Computed values

[hybrid DFT (HSE06)] TiTa₅W₆ (#12), v_W⁰ defect (next to 6 Ta and 2 Ti), 24-atom supercell, referenced to the pure elements (remark: doubtful: it includes the strain energy of another functional's geometry): formation energy = 3.37 eV